DFT results

Calculations on the reaction O-ZrCl3* + H2O → O-ZrCl2(OH)* + HCl (co-reactant's ligand exchange; following O-H* + ZrCl4 → O-ZrCl3* + HCl; the grafted Zr is bonded to one O and one OH of the surface) on α-cristobalite SiO2(101) with 4.9 single silanols per nm² (1.63 nm² cell) with transition-state theory on HSE06-D3(BJ)//r²SCAN+rVV10 (remark: r2SCAN+rVV10 missed its lab check on barriers; the products lie above the transition state) yield a decadic logarithm of the rate per available site in 1/s, from the gas phase over the barrier, at 1 Torr and 200 °C of 2.2, a decadic logarithm of the rate per available site in 1/s, from the gas phase over the barrier, at 1 Torr and 300 °C of 2.3, a decadic logarithm of the rate per available site in 1/s, from the gas phase over the barrier, at 1 Torr and 400 °C of 2.5, a log10 k (s⁻¹) for barrier crossing from the adsorbed state, 100 °C of 1.3, a log10 k (s⁻¹) for barrier crossing from the adsorbed state, 200 °C of 4.0 and a log10 k (s⁻¹) for barrier crossing from the adsorbed state, 300 °C of 5.7.